Relaxed structures from a DFT study of Hf on Si's site next to interstitial Cu in SiO2 (P3221)

They can include metastable forms, forms that only their symmetry keeps from distorting, and reference structures, such as a clean host or a free molecule. Many lattices were held, and may come from another functional. Learned potentials proposed many of the starting structures, and made any amorphous part.

A supercell with the defect (1 Cu, 1 Hf, 96 O and 47 Si atoms, charge +2, net moment 1 μB), relaxed in HSE06:
145
Lattice="-12.2981 4.2602 0 -2.4596 -12.7805 0 7.3788 4.2602 10.8321" pbc="T T T"
Si -13.498 -6.233 0.044
Si -8.548 2.224 0.039
Si -11.087 -1.901 0.162
O -2.193 -6.271 0.378
O -4.642 -10.287 0.607
O -12.042 2.578 0.554
O -12.042 -5.969 0.687
O -7.102 -6.042 0.659
O -4.628 -1.73 0.686
O -7.143 2.445 0.767
O -7.153 -2.373 1.027
O -9.575 -6.824 1.087
O -4.641 -6.78 1.135
O -9.739 -1.522 1.062
O -4.635 1.759 1.08
O -2.199 -11.015 1.199
O -2.142 -2.485 1.216
O -9.607 1.657 1.173
O -12.1 -2.469 1.278
Si -1.373 -6.724 1.676
Si -11.064 2.12 1.714
Si -3.68 -10.81 1.794
Si -10.998 -6.543 1.772
Si -6.084 -6.531 1.807
Si -8.499 -2.281 1.836
Si -3.618 -2.231 1.843
Si -6.028 1.985 1.832
O -1.796 -8.124 2.329
O -11.544 -7.914 2.409
O -4.111 -3.641 2.435
O 0.684 -3.55 2.411
O -1.742 0.571 2.402
O -6.585 -7.901 2.481
O -8.971 -3.66 2.46
O -6.473 0.572 2.513
O -1.617 -5.603 2.818
O -6.002 -5.383 2.941
O 1.337 -1.107 2.922
Cu -10.068 -0.26 2.885
O -3.675 -9.755 3.021
O -10.82 -5.466 2.959
O -3.558 -1.149 3.04
O -5.944 3.076 3.006
O -8.38 -1.146 3.07
Si -2.683 -8.628 3.592
Si -7.507 -8.526 3.645
Si -9.886 -4.357 3.619
Si -5.04 -4.274 3.59
Si -2.662 0.061 3.625
Si -9.99 4.266 3.589
Si -7.334 -0.004 3.724
Hf -0.604 -4.324 3.755
O -3.546 -7.435 4.247
O -3.619 1.221 4.197
O -8.483 -7.414 4.274
O -10.85 -3.245 4.275
O -5.927 -3.1 4.255
O -8.433 1.06 4.26
O 1.374 1.098 4.286
O -1.591 -2.929 4.54
O 1.096 -5.004 4.558
O -1.695 -9.186 4.736
O -4.11 -4.915 4.738
O -9.026 3.58 4.682
O -8.913 -4.908 4.766
O -4.131 3.686 4.844
O -6.498 -0.656 4.9
O -1.73 -0.388 4.876
Si 1.464 -6.371 5.41
Si -8.472 -6.305 5.445
Si -3.574 -6.288 5.373
Si -8.521 2.248 5.408
Si 1.298 2.239 5.422
Si -3.624 2.275 5.426
Si -5.963 -2.071 5.493
Si -1.282 -1.745 5.603
O -2.042 -5.957 5.876
O 0.297 -1.749 5.947
O -9.379 -1.887 6.021
O 2.766 2.5 6.03
O -7.002 -6.127 6.073
O -7.076 2.465 6.058
O -2.162 2.488 6.062
O -4.528 -1.801 6.151
O 0.356 -6.655 6.528
O 2.725 -2.5 6.515
O -4.499 -6.739 6.617
O -6.958 -2.632 6.624
O -4.619 1.731 6.578
O 0.301 1.757 6.596
O -7.056 6.054 6.597
O -2.075 -2.121 6.946
Si -1.127 -6.458 7.141
Si -8.424 -2.384 7.235
Si 1.273 -2.222 7.157
Si -6.06 2.006 7.237
Si -1.157 2.022 7.231
Si 3.765 2.007 7.198
Si -5.974 -6.514 7.253
Si -3.608 -2.107 7.442
O -1.704 -7.822 7.754
O 0.75 -3.609 7.78
O 3.253 0.614 7.823
O -9.02 -3.737 7.856
O -6.61 0.661 7.922
O -1.7 0.678 7.931
O -4.012 4.929 8.006
O -4.006 -3.525 8.08
O 3.903 -5.498 8.35
O -5.92 -5.317 8.33
O -1.107 -5.348 8.301
O 1.322 -1.089 8.296
O -5.941 3.169 8.348
O 3.777 3.127 8.362
O -1.059 3.166 8.368
O -3.714 -0.931 8.546
Si 2.261 -8.519 8.997
Si -0.156 -4.224 8.968
Si -7.571 -0.032 9.018
Si 2.3 0.002 8.969
Si -0.105 4.313 8.961
Si -5.044 -4.218 9.103
Si -2.606 0.092 9.126
Si -5.064 4.31 9.058
O 1.354 -7.322 9.567
O 3.629 -3.242 9.562
O -1.082 -3.091 9.623
O -6.025 -3.11 9.731
O 1.415 1.159 9.655
O -6.059 5.436 9.65
O -1.042 5.408 9.686
O -3.38 1.292 9.869
O 0.769 -4.855 10.127
O 3.203 -0.691 10.107
O 0.895 3.703 10.077
O -6.658 -0.602 10.223
O -1.661 -0.604 10.225
O 5.576 3.66 10.223
O -4.205 -4.915 10.302
O -4.234 3.715 10.327
Si 3.655 -2.109 10.709
Si 1.293 -6.238 10.763
Si -1.161 -2.015 10.815
Si 1.351 2.322 10.758
Si 6.148 2.289 10.809
